At the DD-r2SCAN level, a complex of Mg substituting for Si and C substituting for O in alpha-quartz O$_{2}$Si (P3$_{2}$21) (most stable configuration of each charge state) (remark: the spin is unsure; depends on the cell's size; its two charges lie on unlike sites or axes; not checked against measurements) shows a pressure coefficient of the transition level's height above the valence band (0/-1) of 60 meV/GPa and a pressure coefficient of the transition level's depth below the conduction band (0/-1) of 69 meV/GPa.

At the RPBE level, TiAl3 (I4/mmm) (D022 structure, in shear on (001) along [010], other stresses relaxed) (remark: not checked against measurements) shows an engineering shear strain at the peak stress of 22.8 %.

At the DFT-r2SCAN level, an O atom (bonded to 1 In and 2 Ga at 1.83 to 2.03 Å) in a-InGaO (In:Ga = 1:2) (quenched, defect-free, sample ID 4) (remark: such values missed their lab check; a learned potential made the glass) shows a quadrupole coupling C_Q of ¹⁷O of 5.31 MHz and a field-gradient asymmetry η of 0.28.

At the r2SCAN ΔSCF on r2SCAN+rVV10 geometries level, a Cl atom (bonded to In of the surface) of the adsorbed product of the step TiCl4 → TiCl3* + Cl* on clean InP(110) (surface coverage 0.68 nm⁻²) (remark: not checked against measurements; the product may have lower forms) shows a core-level Cl 2p3/2 binding-energy shift (relative to Cl bonded to Ti in gaseous TiCl4) of -3.48 eV, an initial-state part of the Cl 2p3/2 shift (relative to Cl bonded to Ti in gaseous TiCl4) of -1.90 eV and a final-state (screening) part of the Cl 2p3/2 shift (relative to Cl bonded to Ti in gaseous TiCl4) of -1.58 eV.

At the DFT-r2SCAN level, Ag migration by the vacancy mechanism in IrAl (Pm-3m) (on Ir's site, paired with a vacancy of Ir) shows a Bader charge of Ag (at the transition state) of -0.91 e, a magnetic moment of Ag (at the transition state) of 0 μB, a relaxation volume (at the transition state) of 7.0 Å³, a shortest Ag-Al distance (at the transition state) of 2.59 Å and a shortest Ag-Ir distance (at the transition state) of 2.91 Å.

According to DFT (LDA), a sliding vdW homobilayer of GaSe (0° twist, initial stacking AbbA BccB, final stacking AbbA CaaC) (under a normal load of 8 GPa, stacking sequence read from the bottom, uppercase = anion) (remark: the same calculation in r2SCAN+rVV10 missed its lab check) has a width of a shear domain wall (Frenkel-Kontorova model) of 1.73 nm.

At the DFT-PBEsol level, the band of the skeletal bend at Si bonded to B and three Si (mixed with the torsion of BH2 bonded to B; motion of the slab's own bonds; one mode per cell) at the reacting site after the step Si-H* + B2H6 → Si-B2H5* + H2 on dimerized Si(100) slab (2×1 reconstruction, one terminal H per dimer atom) (1.2 nm² surface cell) (remark: not checked against measurements; the product may have lower forms) shows an infrared intensity (per cell, field normal to the surface) of 0.1 km/mol.

At the HSE06 on r2SCAN geometries level, Ni diffusing interstitially in hexagonal B$_{2}$Nb (P6/mmm) (remark: not checked against measurements; a hybrid on so coarse a k-mesh is unreliable in a metal) shows a migration barrier (within the (001) plane) of 2.49 eV.

According to PBE0-D3(BJ)//ωB97X-D3(BJ), the gas-phase dissociation TiCl$_{4}$(py) → TiCl$_{3}$(py) + Cl (py: pyridine) (remark: not checked against measurements) has a bond dissociation energy at 0 K of 3.01 eV.

According to DFT-r2SCAN, magnesium-doped ZrO$_{2}$, antipolar orthorhombic phase (Pbca), 6.25% of cation sites doped, 3.12% of oxygen sites vacant as compensation (Zr$_{30}$Mg$_{2}$O$_{62}$ SQS supercell, one configuration, matched to the polar phase's (111) plane at +2% biaxial strain, own lowest-energy orientation) (remark: not checked against measurements) has a shortest edge of the pseudocubic cell of 5.104 Å, a middle edge of the pseudocubic cell of 5.184 Å and a longest edge of the pseudocubic cell of 5.271 Å.

At the rev-vdW-DF2 level, SiH3 adsorbed on Ru/Si-terminated CsCl-type RuSi(110) precovered with 3.1 PF3 per nm² (supercell area of 0.97 nm²) (remark: this method missed its lab check on clean surfaces) shows a formation energy (against SiH4(g) and H2(g)) of -1.20 eV and a change in adsorption energy from the clean surface (positive if weaker) of 0.13 eV.

According to DD-PBE0 on HSE06 geometries, a complex of a missing N atom and C substituting for N in c-BN (charge -1, spin 1/2, about Cs symmetry, nucleus: N with 4 B at 1.53 to 1.58 Å, 4.01 Å from the atom with the most spin, mean of 2 alike) has an isotropic ¹⁴N hyperfine coupling a of 9.59 MHz, an axial ¹⁴N hyperfine coupling b (A∥ = a + 2b) of 1.04 MHz, a quadrupole coupling eQVzz/h of ¹⁴N of 0.33 MHz and a net spin on the atom (in its Voronoi cell) of 0.019 electrons.

According to DFT-r2SCAN, antipolar Pbca-Hf$_{0.5}$Zr$_{0.5}$O$_{2}$ with 3.12% of the host cations replaced by magnesium and 6.25% by tantalum (stress-free, Zr$_{15}$Hf$_{14}$Ta$_{2}$MgO$_{64}$ SQS supercell, one configuration) (remark: not checked against measurements) has an energy relative to the polar Pca21 phase of -12.2 meV per formula unit.

According to r2SCAN+rVV10, diamond(100)-(2×1), with one H on each dimer atom, after replacing 4.0 H per nm² by F (1.01 nm² supercell) has a number of broken back bonds in the cell of 0.

At the HISS level, the F_O defect in a-In-Ga-Zn-O with a cation ratio of In:Ga:Zn = 2:3:1 (O site originally coordinated by two Ga (1.87, 1.93 Å) and one In (2.18 Å), Fermi level at the CBM, referenced to ½F$_{2}$ and ½O$_{2}$) (remark: a learned potential made the glass; not checked against measurements; one site in one model) shows a formation energy (charge -1) of 1.39 eV.

At the HSE06 (partly with r2SCAN force constants) + T-matrix and Boltzmann transport level, B substituting for Zn in TeZn (charge +1, defect conc. 1E20 cm-3, w/o free-carrier scattering) (remark: the same calculation in r2SCAN missed its lab check on dopants that give free carriers) shows a lattice thermal conductivity at 300 K (with only the defect's mass change) of 16.4 W/(m K).

According to ωB97M-V/SMD//B3LYP-D4, the aqueous cleavage of the Ti-O bond of TiF3-OSi(OH)3 (a cluster model of a silicate of Ti) by H2O2 (keeping its O-O bond) (3 further explicit waters, etchant at 1 mol/L, a path on which the metal first binds the new group) (remark: this method missed its lab check; the metal has fewer neighbors than in many solids, so may react far more easily than its film; the metal may hold too few waters; ωB97M-V's barriers on metals are below measured ones; forms with a further bridge, which can be much lower, were left out) has a Gibbs energy barrier at 25 °C (largest rise from the reactants or any minimum reached first) of 33.8 kJ/mol and a log10 of the Eyring rate per bond in s⁻¹ (25 °C, 1 mol/L of etchant) of 6.9.

According to DFT-r2SCAN, an O atom (bonded to 1 In, 1 Ga and 2 Zn at 1.91 to 2.39 Å) in amorphous 1:2:1 indium-gallium-zinc oxide (quenched, defect-free, sample ID 5) (remark: such values missed their lab check; a learned potential made the glass) has a quadrupole coupling C_Q of ¹⁷O of 4.62 MHz and a field-gradient asymmetry η of 0.60.

At the r2SCAN ΔSCF on r2SCAN+rVV10 geometries level, a Cl atom (in Cl4W; bonded to W; one of 2 alike) of the adsorbed product of the step WCl5 → WCl4* + Cl* on pristine Al(111) (surface coverage 0.91 nm⁻²) (remark: its lab check passed, but had no case like this; the product may have lower forms) shows a core-level Cl 2p3/2 binding energy (from the Fermi level, calibrated to one measured line) of 198.14 eV.

At the RPBE on r2SCAN geometries level, Y substituting for Al in hexagonal AlNTi$_{2}$ (P6$_{3}$/mmc) (remark: not checked against measurements) shows a solution energy (against bulk Y and bulk Al) of 2.10 eV.

At the DFT-r2SCAN level, a Ga atom (bonded to 4 O; 3.93 Å from the defect) at an O vacancy holding one H (charge -1; as H on metal; the missing O was bonded to 3 In and 1 Zn; nearest metals Zn at 2.1 Å, In at 2.3 Å, In at 2.5 Å, In at 2.5 Å and In at 2.8 Å) in amorphous InGaZnO4 of low density (5.53 g/cm³) (remark: such values missed their lab check; a learned potential made the glass; it may ionize in a larger cell; metals trap two of the electrons, and in HSE06 such forms are almost never as stable as charge +1; the sign means little, as η is near 1) shows a quadrupole coupling C_Q of ⁷¹Ga of -8.7 MHz and a field-gradient asymmetry η of 0.94.

According to PBEsol on rescaled r2SCAN geometries, an unsupported (001) film with a thickness of 1.18 nm, made of tetragonal NW$_{2}$ (I4$_{1}$/amd) (slab of 18 atomic layers cleaved to leave W 0.14 Å above the underlying N plane on each face) (remark: not checked against measurements) has an excess energy over the bulk crystal (0 K) of 0.295 eV/atom and an excess energy per nominal surface area (0 K) of 2.32 J/m².

At the PBE0-D3(BJ)//ωB97X-D3(BJ) level, the gas-phase protolysis MoO2(acac)2 + N2H4 → MoO2(NH2NH)(acac) + Hacac (Hacac: acetylacetone (enol), acac: acetylacetonate) (remark: the same calculation in ωB97M-V missed its lab check on transition metals' reaction enthalpies) shows a reaction enthalpy at 298 K of 39.8 kJ/mol.

At the PBEsol on rescaled r2SCAN geometries level, O trapped at a vacancy of C in V2AlC (P63/mmc) (O next to 6 V) (remark: not checked against measurements) shows a binding energy of interstitial O to the vacancy (positive if they attract, without zero-point energy) of 1.50 eV and a binding energy of interstitial O to the vacancy (positive if they attract, with zero-point energy from r2SCAN) of 1.50 eV.